DFT results

PBEsol predicts that the (112̄0) face of NiBa₂P (space group R3m, No. 160) (thickness t = 6.1 Å) has a specific surface energy of 0.54 J m-2.

MS1 predicts that an indium substitutional on gallium (In_Ga) in GaAuLa₆ (space group C2/m, No. 12) (1 out of 4) (remark: doubtful: the cells may differ in a second way, such as a distortion that only some of them made, so their differences needn't come from the stated change) has an electronic density of states near the Fermi level (within about 0.4 eV) of 1.188 states/eV per atom.

r²SCAN+rVV10 predicts that a chromium substitutional on manganese (Cr_Mn) in lithium permanganate (space group Cmcm, No. 63) (dopant: Cr, 16.7%) has a calculated energy gap between occupied and unoccupied states of 0.747 eV.

r2SCAN gives Cu₂MgSiTe₃S (space group Pc, No. 7) a ΔEf of -0.44 eV/atom.

SCAN+rVV10 predicts that a lithium substitutional on copper (Li_Cu) in Al₂CuNiCo (space group P3m1, No. 156) (1 out of 6) has an electronic density of states near the Fermi level (within about 0.4 eV) of 0.564 states/eV per atom.

HSE06 predicts that the (0 1 0) face of Ta₅Ti (space group P2₁/m, No. 11) (thickness t = 9.2 Å) has an electronic density of states near the Fermi level (within about 0.2 eV) of 1.027 states/eV per atom.

PBEsol gives a neutral lithium interstitial defect (Liᵢ) in ZnFrAs (space group P6₃/mmc, No. 194) (pure-element reservoirs, 24-atom supercell) a formation energy E_f of 1.22 eV.

r²SCAN+SOC gives a mercury substitutional on zinc (Hg_Zn) in ZnCdGeO₄ (space group Imma, No. 74) (1 out of 4) a ΔE_sub of 3.20 eV.